r2SCAN gives β-N2SZr2 a density of 5.52 g cm⁻³, an E_compound − E_competing phases of -181 meV atom⁻¹ and an E_coh of 6.77 eV/atom. r2SCAN gives Ge4Lu6O17 (#13) a density of 7.31 g cm⁻³, an E_compound − E_competing phases of 14 meV atom⁻¹ and an E_coh of 6.34 eV/atom. r2SCAN+rVV10 gives K2S4Te (#1) a density of 2.59 g cm⁻³, an E_compound − E_competing phases of 122 meV atom⁻¹ and an E_coh of 3.02 eV/atom. r2SCAN gives Nd6O12Sb (#148) a density of 6.74 g cm⁻³, an E_compound − E_competing phases of 35 meV atom⁻¹ and a DOS at the Fermi level of 0.42 per eV per atom. r2SCAN+U gives cubic BaF2 a density of 4.90 g cm⁻³. As measured, it has a density of 4.9 g/cm³. r2SCAN predicts that scandium cobalt boride (ScCo2B2) (#139) has a density of 6.07 g cm⁻³, an E_coh of 5.73 eV/atom and a DOS at the Fermi level of 0.363 per eV per atom. r2SCAN+U predicts that yttrium cobalt tungsten oxide (YCoW2O8) (#3) has a density of 7.48 g cm⁻³ and an E_compound − E_competing phases of 38 meV atom⁻¹. r2SCAN+U gives zinc manganese titanium oxide (ZnMnTi2O6) (#146) a density of 4.88 g cm⁻³ and an E_compound − E_competing phases of 9 meV atom⁻¹. HSE06 predicts that perovskite ErO3Sc has a density of 7.20 g cm⁻³ and an E_compound − E_competing phases of 41 meV atom⁻¹. r2SCAN gives Li6MgNi7O16 (P-1) a density of 4.58 g cm⁻³, an E_compound − E_competing phases of 36 meV atom⁻¹ and an E_coh of 4.51 eV/atom. r2SCAN gives Ba3P6Si4 (#11) a density of 3.72 g cm⁻³, an E_compound − E_competing phases of -1 meV atom⁻¹ and an E_coh of 4.29 eV/atom. r2SCAN predicts that Nb3Be2 (P4/mbm) has a density of 6.92 g cm⁻³, an E_compound − E_competing phases of -13 meV atom⁻¹, an E_coh of 5.53 eV/atom and a DOS at the Fermi level of 0.85 per eV per atom. r2SCAN predicts that Nd3P2Te (#164) has a density of 6.20 g cm⁻³, an E_compound − E_competing phases of -8 meV atom⁻¹ and a DOS at the Fermi level of 0.23 per eV per atom. r2SCAN+rVV10 predicts that mercury cadmium telluride (HgCd4Te5) (#82) has a density of 6.18 g cm⁻³, an E_compound − E_competing phases of 3 meV atom⁻¹ and an E_coh of 2.30 eV/atom. r2SCAN gives fct FePt a density of 14.98 g cm⁻³, an E_compound − E_competing phases of -49 meV atom⁻¹, an E_coh of 5.51 eV/atom and a DOS at the Fermi level of 0.62 per eV per atom. Experimentally, FePt (tetraferroplatinum, P4/mmm) has a density of 15.07 g/cm³. r2SCAN gives Fe3P (I-4) a density of 7.25 g cm⁻³, an E_compound − E_competing phases of -25 meV atom⁻¹, an E_coh of 4.61 eV/atom and a DOS at the Fermi level of 0.49 per eV per atom. When Fe3P (I-4) is measured, the density is 7.11 g/cm³ (Fe3P type).